DFT results

* Hf4Ni4Si3Ge in P-43m, neutral Ni-on-Hf antisite (site 1 of 2), 24-atom cell: GGA-PBE (remark: doubtful: the moment doesn't fit the electron count, so bands are partly filled on this k-mesh) total magnetization of the cell 2.414 μB, maximum atom-resolved spin moment 0.884 μB
* AlIn3As4 in P-43m, Fe substituting for In, 1 in 12: GGA-PBEsol (remark: doubtful: the moment doesn't fit the electron count, so bands are partly filled on this k-mesh) total magnetization of the cell 4.279 μB, maximum atom-resolved spin moment 3.090 μB
* monoclinic GaAl4P4As in Cm, neutral Al vacancy defect (site 1 of 4), 30-atom supercell: PBEsol+D3(BJ) (remark: doubtful: the moment doesn't fit the electron count, so bands are partly filled on this k-mesh) total magnetization of the cell 1.448 μB, maximum atom-resolved spin moment 0.181 μB
* monoclinic GeSi5 in P2/m, N dopant on a Ge site, substitution level 1/4: GGA-PBEsol (remark: doubtful) total magnetization of the cell 0.102 μB, maximum atom-resolved spin moment 0.024 μB
* BiOBr, Sn substituting for Bi in a sheet, 1 in 8: GGA-PBEsol total magnetization of the cell 1 μB, maximum atom-resolved spin moment 0.345 μB
* cubic WO3 in Pm-3m, neutral W vacancy defect, 32-atom supercell: GGA-PBE total magnetization of the cell 6 μB, maximum atom-resolved spin moment 0.739 μB
* rhombohedral In2PSb in R3m, neutral In vacancy defect (next to 1 P and 3 Sb), 32-atom supercell: GGA-PBEsol (remark: doubtful) total magnetization of the cell 0.012 μB, maximum atom-resolved spin moment 0.001 μB
* trigonal MgCdHgTe3 in P3m1, Ga dopant on a Mg site, substitution level 1/4: GGA-PBEsol (remark: doubtful: the moment doesn't fit the electron count, so bands are partly filled on this k-mesh) total magnetization of the cell 0.555 μB, maximum atom-resolved spin moment 0.114 μB
* alpha-Ga2O3 in R-3c, N substituting for O, 4.17% N: GGA-PBEsol total magnetization of the cell 1 μB, maximum atom-resolved spin moment 0.532 μB
* wurtzite SiC, neutral Si vacancy defect, 36-atom supercell: r²SCAN (remark: doubtful) total magnetization of the cell 2 μB
* zinc-blende InN, neutral In vacancy defect, 32-atom supercell: LDA total magnetization of the cell 3 μB, maximum atom-resolved spin moment 0.548 μB
* zinc-blende CdTe in F-43m, Sb substituting for Te, 1 in 16: GGA-PBE (remark: doubtful) total magnetization of the cell 0.154 μB, maximum atom-resolved spin moment 0.018 μB
* Ag3Cu5O4 in P2/m, neutral Ag vacancy (site 2 of 3), 24-atom cell: PBE+D3(BJ) (remark: doubtful) total magnetization of the cell 0.384 μB, maximum atom-resolved spin moment 0.037 μB
* monoclinic SiSe2 in C2/c, Fe dopant on a Si site, substitution level 1/12: r2SCAN+rVV10 total magnetization of the cell 4 μB, maximum atom-resolved spin moment 3.263 μB
* trigonal InGaAlP3 in P3m1, Cd dopant on an In site, substitution level 1/4: GGA-PBEsol (remark: doubtful: the moment doesn't fit the electron count, so bands are partly filled on this k-mesh) total magnetization of the cell 0.592 μB, maximum atom-resolved spin moment 0.066 μB
* monoclinic GaAl2PAs2 in Cm, neutral Al vacancy defect (next to 2 As and 2 P), 36-atom supercell: GGA-PBEsol (remark: doubtful: the moment doesn't fit the electron count, so bands are partly filled on this k-mesh) total magnetization of the cell 0.779 μB, maximum atom-resolved spin moment 0.116 μB